Calculated properties

OH-terminated m-HfO2(001) (7.6 bridging OH nm⁻²), N atom (bonded to 3 H, and to Hf of the surface; donating an H bond to O) of intact adsorbed NH3, at a coverage of 0.95/nm² by PBEsol ΔSCF on r2SCAN+rVV10 geometries (remark: its lab check passed, but had no case like this) -> N 1s core ionization energy (relative to the vacuum level of the surface with no adsorbate, calibrated using one experimental peak) 405.16 eV